Simulation summary

crystal, space group, case, functional, remark, surface energy [J/m2]
trirutile Cr2WO6(100), -, 6.8 Å slab, MACE-MPA-0 (machine-learned potential), not the ground state, 1.35
C1 N1 Ti2 W2(100), "I-4m2, No. 119", 6.3 Å slab, vdW-DF, doubtful: it includes the strain energy of another functional's geometry, 2.05
indium niobate(001), "P2/c, No. 13", 7.7 Å slab, optB86b-vdW, doubtful: it includes the strain energy of another functional's geometry, 1.50
Ni5 P1 Pt6(001), "Immm, No. 71", 5.7 Å slab, MACE-MPA-0 (machine-learned potential), -, 1.95
Nb1 Pd8(100), "I4/mmm, No. 139", 16.5 Å slab, TM, doubtful: it includes the strain energy of another functional's geometry, 2.34
Ba1 Cu1 O6 Te1(11-20), "P312, No. 149", 5.1 Å slab, DFT (r2SCAN), -, 0.90
Al3 La1 Sc2(110), "P4/mmm, No. 123", 9.8 Å slab, HSE12s+SOC, doubtful: it includes the strain energy of another functional's geometry, 1.07
Mg1 S2 Zn1(100), "Pnma, No. 62", 9.4 Å slab, DFT-PBEsol, -, 0.40
Ca1 P1 Zr1(100), "P4/nmm, No. 129", 14.4 Å slab, r2SCAN+SOC, doubtful: it includes the strain energy of another functional's geometry, 1.27
Ba1 P2 Pt2 Y1(11-20), "P-3m1, No. 164", 4.1 Å slab, MACE-MPA-0 (machine-learned potential), -, 0.99
Mo1 Nb1 W2(010), "Immm, No. 71", 6.7 Å slab, MS0, doubtful: it includes the strain energy of another functional's geometry, 3.33
Mo1 Ta6(10-10), "R-3, No. 148", 10.5 Å slab, mBEEF, doubtful: it includes the strain energy of another functional's geometry, 2.70